Calculated properties

According to HSE06, a Fe_Ga-Al_Ga pair in beta-gallium(III) oxide (charge 0, spin 5/2, on the Ga site with 6 O at a mean 2.00 Å and the Ga site with 6 O at a mean 2.00 Å, about C1 symmetry, nucleus: Fe with 6 O at 1.96 to 2.14 Å, part of the defect and with the most spin) (remark: transition-metal guests' couplings missed their lab check; the orbital term is left out, and may be large) has a principal value of A(⁵⁷Fe) closest to zero of -20.5 MHz, a ⁵⁷Fe hyperfine principal value of intermediate magnitude of -20.8 MHz, a largest-magnitude principal value of the ⁵⁷Fe hyperfine tensor of -20.8 MHz and a core-polarization contribution to the ⁵⁷Fe isotropic hyperfine coupling constant of -30.0 MHz.